Simulation summary

zinc-blende boron nitride, Zn on the B site, charge +1, spin 1, about C3v symmetry, nucleus: N with 4 B at 1.56 to 1.57 Å, 2.39 Å from the atom with the most spin, mean of 6 alike / DD-PBE0 on HSE06 geometries / a_iso(¹⁴N) 1.95 MHz / axial part b of the ¹⁴N hyperfine interaction (A∥ = a_iso + 2b) 1.65 MHz / e²Qq/h (¹⁴N) 0.35 MHz / spin density integrated over the atom's Voronoi cell 0.052 electrons
wurtzite AlN, V_Al-Si_Al pair, charge 0, spin 1, about C1 symmetry, nucleus: N with 3 Al at 1.81 to 1.82 Å, 3.4 Å from the atom with the most spin / DD-PBE0 on HSE06 geometries / a_iso(¹⁴N) 6.40 MHz / axial part b of the ¹⁴N hyperfine interaction (A∥ = a_iso + 2b) 3.69 MHz / e²Qq/h (¹⁴N) 0.68 MHz / spin density integrated over the atom's Voronoi cell 0.152 electrons
wurtzite GaN, Sc_Ga-Li_Ga pair, charge 0, spin 1, about Cs symmetry, nucleus: N with 2 Ga at 1.89 Å, 1 Li at 1.94 Å and 1 Sc at 2.02 Å, 3.29 Å from the atom with the most spin / r2SCAN on HSE06 geometries (remark: in a test radical the isotropic part was over 25% off the all-electron value) / a_iso(¹⁴N) 5.45 MHz / axial part b of the ¹⁴N hyperfine interaction (A∥ = a_iso + 2b) 2.89 MHz
ferroelectric orthorhombic HfO2, Sc_Hf-N_O pair, charge +3, spin 1/2, on the O site with 3 Hf at a mean 2.10 Å, about C1 symmetry, nucleus: N with 2 O at 1.34 to 1.35 Å, 1 Sc at 2.29 Å and 1 Hf at 2.30 Å, part of the defect and with the most spin / r2SCAN on HSE06 geometries (remark: the electron may be partly the host's own; in a test radical the isotropic part was over 25% off the all-electron value) / a_iso(¹⁴N) 45.1 MHz / axial part b of the ¹⁴N hyperfine interaction (A∥ = a_iso + 2b) 34.5 MHz
beta-Si3N4 (P63/m), Cd on Si's site, charge -1, spin 1/2, about Cs symmetry, nucleus: N with 3 Si at 1.74 to 1.77 Å, 2.87 Å from the atom with the most spin, mean of 2 alike / DD-PBE0 on HSE06 geometries / a_iso(¹⁴N) 4.38 MHz / axial part b of the ¹⁴N hyperfine interaction (A∥ = a_iso + 2b) 3.71 MHz / e²Qq/h (¹⁴N) -1.71 MHz / spin density integrated over the atom's Voronoi cell 0.063 electrons